CW [P-6m2, no. 187], Re diffusion by exchange with a vacancy, replacing tungsten, with a tungsten-site vacancy as its partner by r2SCAN (remark: not checked against measurements) => solute–vacancy binding enthalpy at 0 K (positive when the pair is bound) 0.12 eV
beta-Ga$_2$O$_3$, H–vacancy defect pair (H$_{i}$–V$_{Ga}$), Ga site type: 4 × O at mean 1.84 Å, spin polarization 1 μB at q = -1 and 0 μB at q = -2, metastable minimum used for q = -1 by HISS (remark: the host also self-traps holes; such barriers missed their lab check, and real ones can be far lower) => hole capture barrier from Marcus theory (initial charge state -2) 0.08 eV
amorphous mixed oxide of indium, gallium and zinc in the atomic proportions 3:1:1, O atom (bonded to 3 In, 1 Ga and 1 Zn at 2.09 to 2.29 Å), pristine structure from quench run 7 by r2SCAN (remark: such values missed their lab check; a learned potential made the glass) => oxygen-17 quadrupolar coupling C_Q 1.42 MHz, η (EFG) 0.78
α-cristobalite SiO$_2$(101) surface with 4.9 single silanol groups per nm², band of the scissor of NH2 bonded to Mo (one mode per cell) at the reacting site after the step O-MoOCl3* + NH3 → O-MoOCl2(NH2)* + HCl (earlier: MoOCl4 binds at O-H and loses Cl as HCl), computational cell 1.6 nm² in area by rev-vdW-DF2 (remark: not checked against measurements; the product may have lower forms) => IR intensity per cell with the field normal to the surface 0.0 km/mol
lone Pd atom adsorbed on H-covered Si(100)-2×1 (two H per dimer, one on each Si atom) by transition-state theory on PBEsol with r2SCAN+rVV10's prefactor (remark: the same calculation in r2SCAN+rVV10 missed its lab check on barriers; the adatom is metastable, as it's lower once it enters or rearranges the surface) => k$_{hop}$,2 per path, second-easiest direction (T = 25 °C) 110 s⁻¹, k$_{hop}$,2 per path, second-easiest direction (T = 100 °C) 14000 s⁻¹, k$_{hop}$,2 per path, second-easiest direction (T = 250 °C) 3.3e+06 s⁻¹, k$_{hop}$,2 per path, second-easiest direction (T = 400 °C) 7e+07 s⁻¹
single interstitial Mn atom in a-HfSiO$_4$, mean over the most stable site of each cell by DD-PBE0 on r2SCAN geometries (remark: not checked against measurements; a learned potential made the glass) => charge-state transition level (3+/2+) referenced to the VBM 1.72 eV, charge-state transition level (2+/0) referenced to the VBM 5.14 eV
AlN(10-10), with one OH on each top Al and one H on each top N, recoil ejection of Al from the surface, kick along the outward normal to the Al atom, which has 4 Al-N bonds to the surface and lies 3.09 Å below the highest atom, 0.93 nm² cell at 0 K by r2SCAN molecular dynamics (remark: not checked against measurements; it probably has to squeeze past another atom; a weaker kick sends it skimming sideways, and might free it in the end) => threshold recoil energy 24.6 eV, ratio of the threshold recoil energy T$_{th}$ to the fixed-atom removal energy E$_{rem}$ 1.77
amorphous mixed oxide of indium, gallium and zinc in the atomic proportions 2:1:2, Zn atom (bonded to 4 O; 3.78 Å from the defect) at an O vacancy (charge +2; the missing O was bonded to 2 In and 1 Zn; nearest metals In at 2.3 Å, Zn at 2.6 Å, Zn at 2.8 Å, In at 2.9 Å and Zn at 3.2 Å) by LAK on r2SCAN geometries (remark: such values missed their lab check; a learned potential made the glass) => zinc-67 quadrupolar coupling C_Q 30.8 MHz
O-covered W(110) (0.50 ML, threefold sites, 2×1), surface W atom (bonded to O and 10 W, and to O and Ru of the adsorbate; 1.2 Å below the adsorbate-free surface's top heavy atom) beside reacted RuO4 (split into O2Ru (on W) and 2 × O (on W)), adsorbate coverage of 0.88 per nm² by r2SCAN ΔSCF on r2SCAN+rVV10 geometries (remark: its lab check passed, but had no case like this; other products may be lower) => W 4f7/2 core-level binding energy relative to E$_F$ (calibrated against one experimental peak) 31.62 eV, W 4f7/2 relative binding energy (substrate line set to zero) 0.23 eV, initial-state component of the W 4f7/2 binding energy shift with respect to the substrate line 0.22 eV, final-state contribution to the W 4f7/2 core-level shift relative to the substrate peak 0.01 eV
HfO$_2$ + 12.5 at.% Ti (cation basis), orthorhombic Pbca, antipolar, on a (001) polar-phase template at +2% epitaxial strain, in its own energetically favored orientation, one Hf$_{28}$Ti$_4$O$_{64}$ quasirandom configuration by r2SCAN (remark: not checked against measurements) => shortest lattice parameter of the pseudocubic cell 4.891 Å, intermediate pseudo-cubic cell parameter 5.090 Å, longest pseudocubic lattice parameter 5.343 Å
β-Si$_3$N$_4$(0001) with a mixed termination of 6.0 NH and 6.0 F per nm², etch step (*N)2(*NH)SiF + H2O(g) → (*N)(*NH)SiF(OH) + *NH (H2O breaking the Si-N back bond (to *N)), simulation box with 1.50 nm² in-plane area by HSE06-D3(BJ)//r2SCAN+rVV10 with a CCSD(T) cluster correction (remark: r2SCAN+rVV10 missed its lab check on barriers) => activation energy from the adsorbed state 1.92 eV, barrier height relative to the separated reactants 1.56 eV, backward barrier 0.77 eV
gas-phase reaction CH2CCHNH2 → CHCCHNH + H2 by ωB97M(2)//PBE0-D3(BJ) (remark: the same calculation in ωB97M-V missed its lab check on main-group barriers) => ΔH‡_298 (single step) 297.9 kJ mol⁻¹
HfO$_2$/SiO$_2$ on Si$_{0.75}$Ge$_{0.25}$(001) pseudomorphically strained to Si, O vacancy with added 2 F (charge 0; 0.2 Å into the Si0.75Ge0.25 from the Si0.75Ge0.25/SiO2 interface at the channel's upper face; nearest its centre are Si at 1.0 Å, F at 1.4 Å and O at 1.7 Å) in a stack by PBEsol on HSE06 geometries (remark: atoms' shifts narrowly missed their lab check; one small model of the interface; the alloy is an ordered stand-in) => defect-induced initial-state Ge 2p CLS of a single atom at 3.7 Å from the centre of the defect 0.04 eV, defect-induced initial-state O 1s CLS of a single atom at 3.8 Å from the centre of the defect 0.21 eV, defect-induced initial-state Si 2p CLS of a single atom at 4.0 Å from the centre of the defect 0.10 eV, defect-induced initial-state Si 2p CLS of a single atom at 4.1 Å from the centre of the defect 0.09 eV, defect-induced initial-state O 1s CLS of a single atom at 4.3 Å from the centre of the defect 0.00 eV, defect-induced initial-state Si 2p CLS of a single atom at 4.3 Å from the centre of the defect -0.04 eV
zinc blende AsGa, Se–O defect pair (Se$_{As}$–O$_{As}$), charge +1, spin 1/2, about Cs symmetry, nucleus: Ga with 4 As at 2.44 to 2.46 Å, 4.09 Å from the atom with the most spin, mean of 2 alike by DD-PBE0 on HSE06 geometries (remark: this charge is never the stable one) => spin-up minus spin-down electron count in the atom's Voronoi cell 0.025 electrons
the aqueous conversion of [Hg(C2H7NO)2]²⁺ (roughly seesaw, singlet, ligand bound by 2 alcohol OH and 2 amine N, protonated at coordinated alcohol O ×2) to [Hg(C2H7NO)2(H2O)]²⁺ (seesaw, singlet, ligand bound by 1 alcohol OH and 2 amine N, protonated at alcohol O and coordinated alcohol O), balanced by liquid water; ligand, in any protonation state: ethanolamine by ωB97M-V/SMD//B3LYP-D4 with no outer waters (remark: not checked against measurements) => standard Gibbs energy change at 25 °C 14.3 kJ mol⁻¹
tetragonal GeO$_2$, Al–Al defect pair (Al$_{Ge}$–Al$_{Ge}$), lowest-energy configuration for each charge state by HSEsol (remark: the supercell may bias an open shell's anisotropy; not checked against measurements) => slope of defect formation energy vs. (001) biaxial tensile strain, charge state -1, Fermi level at VBM -7 meV/%, first derivative of the defect formation energy with respect to tensile strain, [100] uniaxial stress, q = -1, Fermi level pinned at the top of the valence band -2 meV/%